{"formula": "MgTi2C(11-20) surface", "sg": "R3m", "case": "thickness t = 9.2 Å", "xc": "r2SCAN meta-GGA", "surface energy [J/m2]": 2.14}